PET-MAD-S 1.6 (machine-learned potential) predicts that Ta substituting for Ti in TiPtSe4 (P-3m1) (1 in 4) (remark: doubtful: it includes the strain energy of another functional's geometry) has an energy of substitution of 1.15 eV.
DFT (r2SCAN) gives PtPd₅Si₃ (No. 38) a formation enthalpy of -0.71 eV per atom.
rigid-ion Morse (force field) gives SnSi3O8 (C2) a mean atomic volume of 14.8 A^3/atom.
MACE-MPA-0 (machine-learned potential) gives a neutral Sb vacancy in Pa3Sb4 (I-43d) (28-atom cell, Sb-rich) an E_f of 2.67 eV.
DFT (PBEsol) gives N substituting for O (site 1 of 2) in HfZrGe2O8 (I-4) (1 in 16) a lattice constant a of 4.885 Å, a lattice parameter c of 10.53 Å, a mean dopant–nearest-neighbour distance of 1.836 Å and a per-atom volume change ΔV/V0 of 0.837 %.
PET-OMat-S (machine-learned potential) gives a neutral titanium vacancy defect (VTi) in HfTiS₂Se₂ (No. 10) (24-atom simulation cell, with respect to the elemental phases) (remark: doubtful: it includes the strain energy of another functional's geometry) an E_f of 6.21 eV.
PBE+D3(BJ) gives a neutral germanium vacancy defect (VGe) (site 2 of 2) in a sheet of GeAsSe (24-atom simulation cell, with respect to the elemental phases) an E_f of 2.29 eV.
DFT (PBE) gives a two-dimensional (2D) nanosheet of HfSSe an ionization potential (IP) of 5.82 eV.